Calculated properties

## gas-phase reaction ZnMe2(PMe3) → ZnMe2 + PMe3
PBE0-D3(BJ) results
remark: not checked against measurements
BDE at 298 K: 31.1 kJ mol⁻¹
reaction entropy ΔS<sub>r</sub> (298 K, 1 bar): 121 J/(mol K)

## yttrium-doped wurtzite Al<sub>0.75</sub>Sc<sub>0.25</sub>N (8.33% of cation sites), (0001) film, 0% epitaxial strain, one Al<sub>32</sub>Sc<sub>12</sub>Y<sub>4</sub>N<sub>48</sub> SQS supercell
r²SCAN results
remark: the same calculation in r2SCAN+rVV10 missed its lab check
basal-plane high-frequency permittivity ε<sub>∞</sub>,11, 3 ∥ c: 5.02
high-frequency dielectric constant parallel to the c axis: 5.20

## RuAl (CsCl prototype), Σ5 (310)[001] symmetric tilt GB, P on Ru site, 1 solute atom per 0.84 nm²
r²SCAN results
remark: not checked against measurements
free-surface minus interface segregation energy per solute atom (Rice-Wang, negative = embrittling), with the most stable site on either fracture surface: -1.74 eV
segregation-induced change in ideal work of fracture per unit area, solute at its most stable site on either fracture surface: -0.33 J/m2
ΔE<sub>seg</sub>,surf vs substitutional site in bulk RuAl, most stable site on either fracture surface, negative if bound: -4.14 eV

## methylated amorphous SiO2 (a model of SiOCH), with 2.8 Si-CH3 and 1.4 OH per nm², reaction O-H* + Si2H6 → O-SiH3* + SiH4, 1.45 nm² cell, gas at 10 Pa
transition-state theory on r²SCAN+rVV10 results
remark: this method missed its lab check on sticking probabilities; one patch of a glass that a learned potential made; the slab may have a lower form; with estimated vibrations
log10 of the net rate per site in s⁻¹ at 150 °C, ignoring competing reactions: -15.8
log10 of the net rate per site in s⁻¹ at 250 °C, ignoring competing reactions: -12.7
log10 of the net rate per site in s⁻¹ at 350 °C, ignoring competing reactions: -10.5
log10 of the net rate per site in s⁻¹ at 450 °C, ignoring competing reactions: -9.0

## HI(a) + O(a) → OH(a) + I(a) on W(110)
harmonic transition-state theory on RPBE//rev-vdW-DF2 results
log10(k<sub>f</sub>/s⁻¹) at 200 °C, per site at unit coverages: 10.2
log10(k<sub>f</sub>/s⁻¹) at 300 °C, per site at unit coverages: 10.6
log10(k<sub>f</sub>/s⁻¹) at 400 °C, per site at unit coverages: 10.9
log10 of the backward rate constant in site⁻¹ s⁻¹ at 300 °C and unit coverages: 2.8

## an isolated pair of neutral Cl and Sn atoms, lowest electronic state found, head-on collision, by centre-of-mass energy
scalar-relativistic Hartree-Fock results
remark: not checked against measurements
distance of closest approach at 1000 eV: 0.584 angstrom
distance of closest approach at 3000 eV: 0.3933 angstrom

## Al<sub>0.75</sub>Sc<sub>0.25</sub>N, layered hexagonal, buckling suppressed by constraint, Ga dopant on 16.7% of cation sites, relaxed lattice parameters and positions (zero stress), one Al<sub>28</sub>Sc<sub>12</sub>Ga<sub>8</sub>N<sub>48</sub> SQS, no configurational averaging
HSE06 on r²SCAN+rVV10 geometries results
remark: not checked against measurements
total energy difference with respect to the wurtzite phase: 166.0 meV per formula unit

## Ru(0001) with 1 ML of H in fcc sites, S atom (bonded to 3 Ru of the surface) of adsorbed atomic S, areal coverage of 0.99 per square nanometer
RPBE ΔSCF on r²SCAN+rVV10 geometries results
remark: not checked against measurements
S 2p3/2 binding energy shift relative to S bonded to 2 H in gas-phase H<sub>2</sub>S, with the work function of the adsorbate-free surface added: -3.72 eV

## reaction Ni(NO)* → Ni* + NO* on Ni-terminated δ-Ni2Si(100) (axes b < a < c)
r²SCAN+rVV10//rev-vdW-DF2 results
remark: this method puts whole depositions too far uphill
ΔE<sub>rxn</sub> (species adsorbed separately): 0.12 eV

## bare, unpassivated (001) surface of the C54 polymorph of TiSi<sub>2</sub>, C atom (in C8H24N4Ta; bonded to 3 H and N, and to Ti of the surface) of reacted Ta(NMe2)5 (split into C8H24N4Ta (on Si and Ti) and C2H6N (on Ti)), areal coverage of 0.64 per square nanometer
RPBE ΔSCF on r²SCAN+rVV10 geometries results
remark: its lab check passed, but had no case like this; the thin slab distorts; the surface is metastable, as it has a lower form; other products may be lower
binding energy E<sub>b</sub> of the carbon 1s level with respect to the Fermi energy after calibration to one experimental line: 285.88 eV

## the gas-phase dissociation Rh(hfac)(C2H4) → Rh(hfac) + C2H4, hfac: hexafluoroacetylacetonato
ωB97M-V//ωB97X-D3(BJ) results
remark: not checked against measurements; a ground state's spin is unsure
dissociation energy at 0 K: 1.67 eV

## reactant complex of the gas-phase reaction Hf(N(CH3)2)3Cp + HOSiH2OSiH2OH → Hf(OSiH2OSiH2OH)(N(CH3)2)2Cp + HN(CH3)2, singlet; second reactant: a molecular model of a pair of neighbouring silanols; surface modeled: silica
ωB97X-D3(BJ) results
entropy minus the summed entropies of the isolated reactants, all at 1 bar and 298 K: -223.5 J/(mol K)
Σq_Hirshfeld (atoms of reactant 1): 0.20 e